{"formula": "wurtzite GaN", "sg": "P63mc", "case": "Sc on Ga's site next to a vacancy of Ga, net spin 1 μB at charge -2 and 0 μB at charge -3", "xc": "DD-r2SCAN", "remark": "from an extrapolated curve; such barriers missed their lab check, and real ones can be far lower", "classical barrier to hole trapping by the defect in charge state -3, from configuration-coordinate curves [eV]": 1.81}